According to PBE, TaRuNi2 (P4/mmm) has a bulk modulus K of 237 GPa.

According to PBEsol, Ba2HfZrSe6 (P-3m1) has a computed Eg of 0.00 eV.

At the PBEsol level, Ti2PdPtGeSi (Pmm2) shows a mean atomic volume of 17.0 A^3/atom.

At the PBE+D3(BJ) level, WMoS2Se2 (P3m1) (+2.4% biaxial strain in the (0001) plane, other dimensions held) shows a lowest zone-center optical phonon frequency (negative if imaginary) of 26.55 cm⁻¹.

According to LDA, Ba2PbWO6 (I4/m) (remark: doubtful: it includes the strain energy of another functional's geometry) has a formation energy per atom of -2.64 eV atom⁻¹.

According to PBEsol, BeNiO2 (P3m1) has a total magnetic moment per atom of 0.50 μB per atom.

According to MACE-MPA-0 (machine-learned potential), IrNi3Si8 (R-3m) has a bulk modulus K of 164 GPa.

According to HSE06, WMoS2Te2 (P-6m2) (pressurized to 6 GPa) (remark: doubtful: the step to a band edge, which was taken from another method's bands, may not hold here) has a computed Eg of 0.31 eV.

According to PBE, Ga3N2Bi (I-4m2) has a D_calc of 7.018 g/cm³, an average nearest-neighbor distance of 2.183 angstrom, a cell length a of 3.232 angstrom, a lattice parameter c of 20.22 angstrom and an average distance from the N site to its 4 nearest neighbors of 1.986 angstrom.

According to MACE-MPA-0 (machine-learned potential), Ge2SeTe (P4/mmm) (remark: without LO-TO splitting) has a highest-frequency Γ mode without LO–TO splitting of 101 cm⁻¹.

At the PBEsol level, BaSnS2 (P2_1/c) (uniaxial [010] strain of +2%) shows an orientationally averaged effective hole mass (harmonic average) of 0.388 m0, a strain-induced change in total energy of 1.374 meV/atom and a longitudinal stress in uniaxial tension (+) or compression (−) of 0.765 GPa.

At the PBE level, CsRbMnCl4 (I4mm) (AFM, alternating (001) planes) shows a total magnetic moment per atom of 0.00 μB per atom.